When the reaction Ru(C6H6)(chd)* → Ru(C6H6)* + chd* on Ru(10-15) precovered with 11.8 H per nm² (1.69 nm² cell, chd: 1,3-cyclohexadiene) is calculated with harmonic transition-state theory on rev-vdW-DF2 (remark: this method missed its lab check on clean surfaces' barriers; DFT didn't follow the whole path; may be too fast, as any rise to the separated fragments isn't counted), the log10 of the reactive uptake coefficient at 300 °C, excluding site blocking by the layer is 0.0.

We ran harmonic transition-state theory on optB88-vdW//rev-vdW-DF2 on dissociation of adsorbed N2H4 into 2 adsorbed NH2 on Mo(321) at a Br precoverage of 6.3 nm⁻² (surface cell area 1.11 nm²) (remark: the same calculation in rev-vdW-DF2 missed its lab check on clean surfaces' barriers; any barrier to entering the layer is left out) and found that its log10 of the reactive uptake coefficient at 300 °C, excluding site blocking by the layer is 0.0.